First-principles data

HCl (Cmc21), (100) surface / r2SCAN+rVV10 / specific surface energy: 0.1 J/m2
Y2CTe(10-12) surface (P6_3/mmc, hexagonal) / r2SCAN / specific surface energy: 0.9 J/m2
TeO3 (R-3c), (01-15) surface / r2SCAN+rVV10 / specific surface energy: 1.8 J/m2
Pb2B2O5(101) surface (P2_1/c, monoclinic) / r2SCAN+rVV10 / specific surface energy: 0.6 J/m2
PtFeZr4(112) surface (I422, tetragonal) / r2SCAN / specific surface energy: 1.9 J/m2
PtSi2(101) surface (Pnnm, orthorhombic) / r2SCAN / specific surface energy: 0.9 J/m2
Ga3Co4Ta(001) surface (I4/mmm, tetragonal) / r2SCAN / specific surface energy: 2.3 J/m2
Bi3Sn10In3(20-21) surface (P-62m, hexagonal) / r2SCAN+rVV10 (remark: perhaps lowered by a distortion) / specific surface energy: 0.4 J/m2
RhFe3(100) surface (P4/mmm, tetragonal) / r2SCAN / specific surface energy: 2.4 J/m2
olivine-type Ca2SiSe4(121) surface / r2SCAN / specific surface energy: 0.5 J/m2
Ba8O7(311) surface (Fm-3m, cubic) / r2SCAN+rVV10 / specific surface energy: 0.6 J/m2
cubic ZrOS(221) surface / r2SCAN / specific surface energy: 0.9 J/m2
Cd7MgO8(11-20) surface (P-6m2, hexagonal) / r2SCAN / specific surface energy: 0.9 J/m2
beta-MnS(211) surface / r2SCAN+rVV10 (remark: may be polar) / specific surface energy: 1.3 J/m2
RhNb5Ta6(123) surface (Immm, orthorhombic) / r2SCAN / specific surface energy: 2.5 J/m2
ReTa2B2(100) surface (P4/mbm, tetragonal) / r2SCAN / specific surface energy: 3.6 J/m2
HgTi2N(20-21) surface (P6_3/mmc, hexagonal) / r2SCAN / specific surface energy: 1.8 J/m2
In2Sb2Se5(0001) surface (P-3m1, trigonal) / r2SCAN+rVV10 / specific surface energy: 0.2 J/m2
lacunar spinel Nb4GaSe8(100) surface / r2SCAN / specific surface energy: 0.3 J/m2
ZnNi3Sc3(112) surface (Cmcm, orthorhombic), non-spin-polarized / r2SCAN / specific surface energy: 1.6 J/m2
Ge5Te6(001) surface (C2/m, monoclinic) / r2SCAN / specific surface energy: 0.1 J/m2
InAg2Pr(210) surface (Fm-3m, cubic) / r2SCAN (remark: perhaps lowered by a distortion) / specific surface energy: 1.1 J/m2
alpha-KNO3 (Pnma), (201) surface / r2SCAN+rVV10 / specific surface energy: 0.2 J/m2
Mg3Zn2Ga3 (Cmcm), (131) surface / r2SCAN / specific surface energy: 0.8 J/m2